First-principles data

compound, symmetry, case, method, remark, result, experimental value
Mg2La2Pd, I4/mmm, -, DFT (PBEsol), without LO-TO splitting, highest Γ-point phonon frequency 218 1/cm, -
Zr3Co4Ge4, Immm, (001) in-plane biaxial strain of -1.6%, DFT (r2SCAN), without LO-TO splitting, highest Γ-point phonon frequency 316 1/cm, -
HfZrV2Ge2, I4mm, -, DFT (r2SCAN), -, average DOS within approximately ±0.2 eV of the Fermi level 0.479 states/eV per atom, -
monoclinic Y2O3, C2/m, +3.38% shear strain between [100] and [010], DFT (r2SCAN), -, "lowest optical-branch frequency at the BZ center (negative for an imaginary mode) 91.23 1/cm; mean high-frequency relative permittivity 4.038; n_avg (long-wavelength limit, mean over directions) 2.010", "unstrained Y2O3 (B-type, C2/m): refractive index = 1.97 (at 589 nm, only one index listed); unstrained Y2O3 (Ia-3): electronic permittivity = 3.64"
Ba2GaSbO6, Fm-3m, -, WC, -, lowest optical-branch frequency at the BZ center (negative for an imaginary mode) 93.67 1/cm, -
Au2Te2S, C2/m, -, optB86b-vdW, doubtful: it includes the strain energy of another functional's geometry, formation enthalpy 0.0 eV per atom, -
ordered VS1.25Te0.75, P3m1, -, r²SCAN+D3(BJ), -, average DOS within approximately ±0.4 eV of the Fermi level 0.616 states/eV per atom; spin polarization near the Fermi level 71.68 %; largest on-site spin moment 1.318 μB, -
InGa2AlSb4, I-4, -, r²SCAN+SOC, -, theoretical energy band gap 0.5 eV, -
TiO (titanium monoxide), P-62m, (0001) in-plane biaxial strain of +3%, DFT-LDA, -, average DOS within approximately ±0.2 eV of the Fermi level 0.164 states/eV per atom, -
BaZnGe3, I4mm, -, DFT (PBEsol), -, cell volume per atom 22 Å3/atom, -
NaLiZrF6, P312, -, DFT (PBEsol), without LO-TO splitting, highest Γ-point phonon frequency 569 1/cm, -
Lu2ZrP3, I4/mmm, -, DFT (r2SCAN), -, theoretical energy band gap 0.0 eV, -